Computed values

Q: What does r2SCAN give for a dilute Cr solute in alpha-Ta5Si3 (space group I4/mcm)?
A: The enthalpy of solution of Cr is -0.23 eV, the E_sol(Cr) at the solubility limit is -0.01 eV and the Cr solute misfit volume ΔV is -6.4 Å3.

Task: estimate the r2SCAN result for a dilute Cr solute in Co25Ni4 (space group I-43m).
Answer: enthalpy of solution of Cr -0.12 eV, E_sol(Cr) at the solubility limit -0.12 eV and Cr solute misfit volume ΔV 2.9 Å3

Q: What does r2SCAN give for a single chromium impurity atom in Ge3 Sn1 (space group P-4m2)?
A: The enthalpy of solution of Cr is 1.45 eV, the E_sol(Cr) at the solubility limit is 1.47 eV and the Cr solute misfit volume ΔV is 0.3 Å3.

Task: estimate the PBEsol result for a single chromium impurity atom in C2 Ga1 Hf3 (space group P63/mmc).
Answer: enthalpy of solution of Cr 0.81 eV, E_sol(Cr) at the solubility limit 0.85 eV and Cr solute misfit volume ΔV -9.9 Å3

Q: What does r2SCAN give for a single chromium impurity atom in C5 Hf1 Ti5 (space group C2/m)?
A: The enthalpy of solution of Cr is 1.11 eV, the E_sol(Cr) at the solubility limit is 1.11 eV and the Cr solute misfit volume ΔV is -1.8 Å3.

Q: What does r2SCAN give for a single chromium impurity atom in Hf4 N4 Ta1 (space group I4/m)?
A: The enthalpy of solution of Cr is 1.06 eV, the E_sol(Cr) at the solubility limit is 1.06 eV and the Cr solute misfit volume ΔV is -2.7 Å3.

Task: estimate the PBEsol result for a single chromium impurity atom in Ga1 N3 Zr4 (space group P63/mmc).
Answer: enthalpy of solution of Cr 1.73 eV, E_sol(Cr) at the solubility limit 1.73 eV and Cr solute misfit volume ΔV -6.9 Å3

Task: estimate the r2SCAN result for a dilute Cr solute in Ta5Ru6Rh (space group Immm).
Answer: enthalpy of solution of Cr 0.06 eV, E_sol(Cr) at the solubility limit 0.06 eV and Cr solute misfit volume ΔV 0.6 Å3

Task: estimate the r2SCAN result for a dilute Cr solute in FeIr2 (space group Immm).
Answer: enthalpy of solution of Cr -0.73 eV, E_sol(Cr) at the solubility limit 0.19 eV and Cr solute misfit volume ΔV 0.6 Å3

Q: What does r2SCAN give for a dilute Cr solute in ZrSi2 (space group Cmcm)?
A: The enthalpy of solution of Cr is 0.95 eV, the E_sol(Cr) at the solubility limit is 1.75 eV and the Cr solute misfit volume ΔV is -5.9 Å3.

Task: estimate the r2SCAN result for a single chromium impurity atom in Hf1 N3 Zr2 (space group P-3m1).
Answer: enthalpy of solution of Cr -0.04 eV, E_sol(Cr) at the solubility limit 0.49 eV and Cr solute misfit volume ΔV -4.1 Å3

Q: What does r2SCAN give for a single chromium impurity atom in Al1 C1 Hf3 (space group Cmcm)?
A: The enthalpy of solution of Cr is 0.78 eV, the E_sol(Cr) at the solubility limit is 0.78 eV and the Cr solute misfit volume ΔV is 0.1 Å3.